Computed values

Within GW (G₀W₀@PBEsol), neutral Br_Cl in Cs3ClBr2 (P-3m1) (24-atom host supercell) is found to have a theoretical largest gap near E_F of 6.725 eV and a theoretical HOMO-LUMO energy gap ΔE_HL of 6.725 eV. Within HSE, ZrIrGa2 (Cmcm) (remark: doubtful: it includes the strain energy of another functional's geometry) is found to have a formation energy from the elements of -0.8 eV/atom.